Ru [P63/mmc], substitutional Y solute on the Ru site at the (0001) deformation fault (I2) by r²SCAN (remark: this method missed its lab check; the reference site may not be converged) => change in fault energy per 1% of sites, estimated for a dilute random solid solution -53.1 mJ/m²
Ir [Fm-3m], Fe substituting for Ir at the (111) coherent twin boundary by r²SCAN (remark: this method missed its lab check) => change in fault energy per 1% of sites, estimated for a dilute random solid solution -7.8 mJ/m²